DFT results

MoC (P-6m2), Ga impurity, rich limits set by the pure elements or spontaneous vacancies, ignoring other compounds / RPBE on r²SCAN geometries (remark: the same calculation in r2SCAN missed its lab check) / Mo-rich equilibrium activation enthalpy of diffusion via V_C, with its most stable site as the zero of energy: 3.68 eV / Q (V_C mechanism, equilibrium, C-rich, from the most stable site): 4.79 eV
ZrC (Fm-3m), dissolved Ag, rich limits set by the pure elements or spontaneous vacancies, ignoring other compounds / RPBE on r²SCAN geometries (remark: the same calculation in r2SCAN missed its lab check) / Zr-rich equilibrium activation enthalpy of diffusion via V_C, with its most stable site as the zero of energy: 3.00 eV / Q (V_C mechanism, equilibrium, C-rich, from the most stable site): 3.88 eV
WC (P-6m2), Be impurity, rich limits set by the pure elements or spontaneous vacancies, ignoring other compounds / PBEsol on r²SCAN geometries (remark: the same calculation in r2SCAN missed its lab check) / W-rich equilibrium activation enthalpy of diffusion via V_C, with its most stable site as the zero of energy: 7.24 eV / Q (V_C mechanism, equilibrium, C-rich, from the most stable site): 8.22 eV